r²SCAN predicts that Al_Ga substitutional defect at a 30° Shockley partial with As core in cubic gallium(III) arsenide [F-43m, cubic] (Burgers vector 1/6⟨112⟩, line along ⟨110⟩, glide plane (111), core structure: glide set, with its core atoms paired along the line, one defect per 16.0 Å of line) has a distance from Al to its nearest atom (in the bulk, charge 0) of 2.45 Å, a Löwdin charge of Al (in the bulk, charge 0) of 0.36 e and a relaxation volume (in the bulk, charge 0) of 0.3 Å³.